At the optB88-vdW//r²SCAN+rVV10 level, the reaction Ta(NMe2)5 → Ta(NMe2)4* + NMe2* (Ta(NMe2)5 = pentakis(dimethylamido)tantalum) on clean c-TaN(100), distorted (slab cell with a surface area of 1.54 nm²) (remark: not checked against measurements; a structure isn't fully relaxed; its electronic state is in doubt; the ideal slab's distortion is peculiar to this cell) shows an adsorbed-product state energy with respect to the isolated reactants of -4.69 eV.

At the optB88-vdW//r²SCAN+rVV10 level, the reaction Ru(C5H5)(CO)2* + H2 → RuH(CO)2* + CpH on β-Si3N4(0001) with 6.0 OH and 6.0 NH per nm², carrying the product of O-H* + RuCpEt(CO)2 → O-Ru(C5H5)(CO)2* + C2H6 (slab cell with a surface area of 1.50 nm²) (remark: not checked against measurements; the slab has a lower form) shows an adsorbed-product state energy with respect to the isolated reactants of 0.25 eV, a ΔEr for non-interacting reactants going to non-interacting products of 1.62 eV, a ΔE, separated reactants → separated products, annealed surface of 1.26 eV and a reaction energy for desorption of the gaseous product of 1.37 eV.

According to HSE06-D3(BJ)//r²SCAN+rVV10, the reaction Ru(PhEt)(Et-chd) → Ru(PhEt)* + Et-chd (Ru(PhEt)(Et-chd) = (1-ethyl-1,4-cyclohexadiene)(ethylbenzene)ruthenium) on Cl-terminated Si(100)-(2×1), one Cl per surface dimer atom (slab cell with a surface area of 1.18 nm²) (remark: not checked against measurements) has an adsorbed-product state energy with respect to the isolated reactants of 0.41 eV, a ΔEr for non-interacting reactants going to non-interacting products of 0.98 eV and a reaction energy for desorption of the gaseous product of 0.58 eV.

According to r²SCAN+rVV10, the reaction Ru(tmm)(CO)3 → C7H5O3Ru* + H* (by C-H scission; Ru(tmm)(CO)3 = tricarbonyl(trimethylenemethane)ruthenium) at a full inhibitor layer of 1-hexene (bound by BuCHCH2 → C6H11* + ½ H2; 4.4 per nm²) on clean (0001) surface of ruthenium (slab cell with a surface area of 1.57 nm²) (remark: not checked against measurements; the inhibitors move aside, over an unknown barrier) has an adsorbed-product state energy with respect to the isolated reactants of 0.93 eV.

At the rev-vdW-DF2//r²SCAN+rVV10 level, the reaction [C4H9O3P]H* + HfCl4 → [C4H9O3P]HfCl3* + HCl at a full inhibitor layer of butylphosphonic acid (bound by BuPO3H2 → PC4H10O3* + ½ H2; 4.8 per nm²) on bare Pt(111) (1.67 nm² cell) (remark: not checked against measurements) shows a ΔEr for non-interacting reactants going to non-interacting products of 0.07 eV.

At the optB88-vdW//r²SCAN+rVV10 level, the reaction [C6H4FN]H* + Hf(NMe2)4 → [C6H4FN]Hf(NMe2)3* + HNMe2 (Hf(NMe2)4 = tetrakis(dimethylamido)hafnium) at a full inhibitor layer of FC6H4NH2 (bound by FC6H4NH2 + OH* → C6H5NF* + H2O; 3.3 per nm²) on amorphous HfO2 with 6.7 OH/nm² (slab cell with a surface area of 1.19 nm²) (remark: not checked against measurements; one patch of a glass that a learned potential made; other bonds change too) shows an adsorbed-product state energy with respect to the isolated reactants of -0.07 eV and a ΔEr for non-interacting reactants going to non-interacting products of -0.03 eV.

At the r²SCAN+rVV10 level, the reaction [C2H5O]* + MoCl5 → Cl* + [C2H5O]MoCl4* at a full inhibitor layer of ethanol (bound by EtOH → C2H5O* + ½ H2; 5.4 per nm²), less one molecule per cell, on clean (0001) surface of cobalt (slab cell with a surface area of 1.47 nm²) (remark: not checked against measurements; the reference layer relaxed to a lower form) shows an adsorbed-product state energy with respect to the isolated reactants of -4.09 eV and a ΔEr for non-interacting reactants going to non-interacting products of -0.55 eV.

At the rev-vdW-DF2//r²SCAN+rVV10 level, the reaction MoCl5 → MoCl4* + Cl* at a full inhibitor layer of isopropanol (bound by iPrOH → C3H7O* + ½ H2; 5.0 per nm²) on TiN(100) (clean surface) (slab cell with a surface area of 1.78 nm²) (remark: not checked against measurements; a product has no bond to the surface, and might desorb) shows an adsorbed-product state energy with respect to the isolated reactants of -1.68 eV.

According to r²SCAN+rVV10, the reaction Ru(tmm)(CO)3 → Ru(tmm)(CO)2* + CO (Ru(tmm)(CO)3 = tricarbonyl(trimethylenemethane)ruthenium) at a full inhibitor layer of butanethiol (bound by BuSH + OH* → C4H9S* + H2O; 5.7 per nm²), less one molecule per cell, on wurtzite CoO(0001) with 5.7 bridging OH per nm² (a model of cobalt's native oxide) (1.40 nm² cell) (remark: not checked against measurements; other bonds change too) has an adsorbed-product state energy with respect to the isolated reactants of 1.46 eV and a ΔEr for non-interacting reactants going to non-interacting products of 1.64 eV.

According to r²SCAN+rVV10, the reaction WOCl4 → WOCl3* + Cl* at a full inhibitor layer of butanethiol (bound by BuSH → C4H9S* + ½ H2; 6.1 per nm²) on bare W(110) (1.48 nm² cell) (remark: not checked against measurements; the inhibitors move aside, over an unknown barrier) has an adsorbed-product state energy with respect to the isolated reactants of -0.52 eV.

According to r²SCAN+rVV10, the reaction O-H* + Hf(MeCp)2Me(OMe) → O-Hf(MeCp)2Me* + MeOH (Hf(MeCp)2Me(OMe) = methoxo(methyl)bis(methylcyclopentadienyl)hafnium) on dried amorphous SiO2 surface exposing strained Si sites (free OH density 1.4 nm⁻²) (slab cell with a surface area of 1.45 nm²) (remark: not checked against measurements; one patch of a glass that a learned potential made; the slab has a lower form) has a ΔEr for non-interacting reactants going to non-interacting products of -0.88 eV.

According to r²SCAN+rVV10, the reaction HfCl4 → HfCl3* + Cl* at a full inhibitor layer of butanethiol (bound by BuSH → C4H9S* + ½ H2; 5.9 per nm²) on clean (100) surface of copper (slab cell with a surface area of 1.01 nm²) (remark: not checked against measurements; includes a rearrangement of the surface; the inhibitors move aside, over an unknown barrier) has an adsorbed-product state energy with respect to the isolated reactants of 0.97 eV.

At the rev-vdW-DF2//r²SCAN+rVV10 level, the reaction [C6H6N]* + MoCl5 → Cl* + [C6H6N]MoCl4 at a full inhibitor layer of aniline (bound by aniline → C6H6N* + H*; 3.6 per nm²) on clean CoSi2(111) terminated by a Si-Co-Si trilayer (slab cell with a surface area of 1.10 nm²) (remark: not checked against measurements) shows an adsorbed-product state energy with respect to the isolated reactants of 0.71 eV and a ΔEr for non-interacting reactants going to non-interacting products of 0.03 eV.

According to r²SCAN+rVV10, the reaction Ru(tmm)(CO)3 → RuC7H6O3* (in which the surface's O-H bond parts; Ru(tmm)(CO)3 = tricarbonyl(trimethylenemethane)ruthenium) at a full inhibitor layer of butanethiol (bound by BuSH + OH* → C4H9S* + H2O; 5.8 per nm²), less one molecule per cell, on hexagonal-phase La2O3(0001) hydroxylated to 10.0 OH groups/nm² (slab cell with a surface area of 1.20 nm²) (remark: not checked against measurements; other bonds change too; the slab has a lower form; the surface has many forms, and lower ones may exist) has an adsorbed-product state energy with respect to the isolated reactants of 1.44 eV.

At the r²SCAN+rVV10 level, the reaction O-H* + MoO2(acac)2 → O-MoO2(acac)* + Hacac (MoO2(acac)2 = bis(acetylacetonato)dioxomolybdenum) at a full inhibitor layer of aniline (bound by aniline + OH* → C6H6N* + H2O; 4.5 per nm²), less one molecule per cell, on amorphous Al2O3 with 7.2 OH per nm² (1.11 nm² cell) (remark: not checked against measurements; one patch of a glass that a learned potential made; the slab has a lower form) shows an adsorbed-product state energy with respect to the isolated reactants of -0.34 eV and a ΔEr for non-interacting reactants going to non-interacting products of 0.17 eV.

At the r²SCAN+rVV10 level, the reaction O-H* + Ru(EtCp)2 → O-Ru(EtCp)* + EtCpH (Ru(EtCp)2 = bis(ethylcyclopentadienyl)ruthenium) on disordered RuO2 layer on Ru(0001), with 3.8 OH per nm² (a model of ruthenium's native oxide) (1.57 nm² cell) (remark: not checked against measurements; one patch of a glass that a learned potential made) shows an adsorbed-product state energy with respect to the isolated reactants of -0.55 eV, a ΔEr for non-interacting reactants going to non-interacting products of 1.35 eV, a ΔE, separated reactants → separated products, annealed surface of 0.84 eV and a reaction energy for desorption of the gaseous product of 1.90 eV.

At the rev-vdW-DF2//r²SCAN+rVV10 level, the reaction Ru(PhEt)* + H2 → Ru(H2)* + PhEt on amorphous MoO3 with 4.1 OH per nm² (a model of molybdenum's native oxide), carrying the product of Ru(PhEt)(Et-chd) → Ru(PhEt)* + Et-chd (slab cell with a surface area of 1.46 nm²) (remark: not checked against measurements; a structure isn't fully relaxed; its electronic state is in doubt; one patch of a glass that a learned potential made; the precursor's own reaction is doubtful) shows a ΔEr for non-interacting reactants going to non-interacting products of 1.24 eV.

At the r²SCAN+rVV10 level, the reaction HfCl4 → HfCl3* + Cl* at a full inhibitor layer of bis(dimethylamino)dimethylsilane (bound by SiMe2(NMe2)2 + H* → SiC4H12N* + C2H7N; 1.4 per nm²), less one molecule per cell, on Cu2O(100) with 5.6 bridging OH per 100 Å² (model for the native oxide on copper) (slab cell with a surface area of 1.43 nm²) (remark: not checked against measurements; in the adsorbed product the ligand only bridges to the surface) shows an adsorbed-product state energy with respect to the isolated reactants of -1.89 eV.

At the r²SCAN+rVV10 level, the reaction Ru(dmbd)(CO)3 → C9H9O3Ru* + H* (by C-H scission; Ru(dmbd)(CO)3 = tricarbonyl(2,3-dimethylbutadiene)ruthenium) on NiAl(110) (clean surface) (slab cell with a surface area of 0.92 nm²) (remark: not checked against measurements; other bonds change too) shows an adsorbed-product state energy with respect to the isolated reactants of -1.34 eV.

According to rev-vdW-DF2//r²SCAN+rVV10, the reaction Si-H* + Ru(tmm)(CO)3 → Si-Ru(CO)3(tmm·H)* (Ru(tmm)(CO)3 = tricarbonyl(trimethylenemethane)ruthenium) on SiC (4H polytype, (0001) surface, one H bound to each top Si) (slab cell with a surface area of 0.98 nm²) (remark: not checked against measurements; on the hexagonally stacked one of this polytype's two terraces) has an adsorbed-product state energy with respect to the isolated reactants of 0.07 eV.

At the rev-vdW-DF2//r²SCAN+rVV10 level, the reaction AlCl3 → AlCl* + Cl* + Cl* at a full inhibitor layer of (dimethylamino)trimethylsilane (bound by SiMe3(NMe2) → SiC5H14N* + ½ H2; 2.0 per nm²) on clean (110) surface of molybdenum (slab cell with a surface area of 1.54 nm²) (remark: not checked against measurements; the inhibitors move aside, over an unknown barrier) shows an adsorbed-product state energy with respect to the isolated reactants of -2.50 eV.

According to HSE06-D3(BJ)//r²SCAN+rVV10, the reaction Ge-H* + Ru(dmbd)(CO)3 → Ge-Ru(CO)3(dmbd·H)* (Ru(dmbd)(CO)3 = tricarbonyl(2,3-dimethylbutadiene)ruthenium) on (2×1)-reconstructed Si0.5Ge0.5(100) with each dimer atom capped by one H (slab cell with a surface area of 1.22 nm²) (remark: not checked against measurements; one random arrangement of the alloy) has an adsorbed-product state energy with respect to the isolated reactants of -0.72 eV.